First-principles data

crystal; system; method; remark; excess specific resistance relative to the clean boundary [fΩ m²]; area-specific resistance [fΩ m²]; average reflection probability R [%]; area-normalized Landauer conductance [×10¹⁵ S/m²]
B at the Σ3 symmetric tilt GB (coherent twin, plane (112), axis [1-10]) in bcc Mo; interstitial solute, N/A = 2.74 nm⁻²; LAK + Landauer transport; "the same calculation in r2SCAN missed its lab check on pure metals' clean boundaries; may not be converged"; 0.12; 0.797; 47.9; 0.6011
B at the grain boundary of a Σ7 (321)[-111] symmetric tilt bicrystal of bcc W; interstitial solute, N/A = 5.32 nm⁻²; r2SCAN + Landauer transport; "this method missed its lab check on pure metals' clean boundaries; the solute changed the boundary's structure; may not be converged"; 0.39; 1.56; 56.5; 0.3614
Ta solute at the Cu Σ5(310)[001] STGB (fcc); Cu-site substitution, solute areal density 2.47 nm⁻²; r2SCAN + Landauer transport; "this method missed its lab check on pure metals' clean boundaries; may not be converged"; 0.402; 0.555; 38.9; 0.7003
Cl substituting for Co at the Σ9 (221)[1-10] symmetric tilt grain boundary in fluorite CoSi2; boundary loaded with 0.79 solute atoms per nm²; LAK + Landauer transport; "the same calculation in r2SCAN missed its lab check on pure metals' clean boundaries; may not be converged"; -0.16; 1.90; 60.5; 0.3186
P solute at the Rh Σ5(310)[001] STGB (fcc); interstitial solute, N/A = 1.09 nm⁻²; LAK + Landauer transport; "the same calculation in r2SCAN missed its lab check on pure metals' clean boundaries; may not be converged"; -0.014; 0.489; 53.8; 1.101
L12 Al3Sc Σ5 (310)[001] symmetric tilt boundary with P replacing Sc; boundary loaded with 0.95 solute atoms per nm²; PBEsol + Landauer transport; "the same calculation in r2SCAN missed its lab check on pure metals' clean boundaries; may not be converged"; 0.24; 2.00; 53.8; 0.2686
fcc Ir Σ3(111)[1-10] symmetric tilt GB (coherent twin) with B solute; interstitial solute, N/A = 5.21 nm⁻²; r2SCAN + Landauer transport; "this method missed its lab check on pure metals' clean boundaries; the solute hardly binds there; the solute's site lies off the boundary plane; may not be converged"; 0.136; 0.234; 30.7; 1.312
S on the Al site at the Σ3 (112)[1-10] symmetric tilt grain boundary of CsCl-type RuAl; boundary loaded with 1.15 solute atoms per nm²; LAK + Landauer transport; "the same calculation in r2SCAN missed its lab check on pure metals' clean boundaries; may not be converged"; 0.026; 0.723; 49.7; 0.6865